Calculated properties

Bi3In4SbSn4 (P-43m, No. 215), at a pressure of 0.5 GPa
functional: MS-B86bl
remark: doubtful
density of states within about 0.4 eV of the Fermi level: 0.321 states/eV per atom

CdCoRhTi (F-43m, No. 216)
functional: HISS
density of states within about 0.4 eV of the Fermi level: 0.158 states/eV per atom

MoNb2Se8W (Pmm2, No. 25)
functional: r2SCAN+D3(BJ)
density of states within about 0.4 eV of the Fermi level: 0.396 states/eV per atom

Cr2NbO8Ti (C222, No. 21)
functional: v2-sregTM
density of states within about 0.4 eV of the Fermi level: 0.202 states/eV per atom
spin polarisation near the Fermi level: 99.91 %
largest spin moment on one atom: 2.389 μB

Al3AsP6Sb4 (R3m, No. 160)
functional: MS-PBEl
density of states within about 0.4 eV of the Fermi level: 0.259 states/eV per atom

Al2Cu2Hf2IrPt (P-4m2, No. 115)
functional: PBEsol
density of states within about 0.4 eV of the Fermi level: 0.449 states/eV per atom

Al6OsReU4 (P-3m1, No. 164), +4.5% uniaxial strain parallel to [0001]
functional: PBEsol
density of states within about 0.4 eV of the Fermi level: 1.589 states/eV per atom
spin polarisation near the Fermi level: 38.92 %
largest spin moment on one atom: 1.783 μB
energy relative to the unstrained cell: 19.34 meV/atom
uniaxial stress, positive in tension: 7.892 GPa

Hf4Se8TaTe2 (P3m1, No. 156)
functional: vdW-DF-cx
density of states within about 0.4 eV of the Fermi level: 0.287 states/eV per atom